Compound; Symmetry; Functional; Calculated density [g/cm^3]; E_hull (compound itself excluded from the hull) [meV/atom]; Cohesive energy of the solid [eV atom⁻¹]; DOS at the Fermi level [per eV per atom]
rhombohedral Ca2MgMn2As2O2; R-3m; DFT-r2SCAN; 4.56; 388; 4.14; 0.16